First-principles data

crystal, space group, theory, remark, result
Ag2PtO2, P-3m1, r²SCAN, the magnetic order is undecided, maximum local moment m_max 0.17 Bohr magnetons; μ_0M_s 0.00 T; magnitude of the spin polarization at the Fermi level 0.0 %; energy by which FM order is favored over the best competing order -4 meV per magnetic atom
LuYNi, Pnma, r²SCAN, -, ρ 7.97 g/cc; energy relative to competing phases 25 meV atom⁻¹; atomisation energy per atom 4.64 eV/atom; density of states at the Fermi energy 0.95 per eV per atom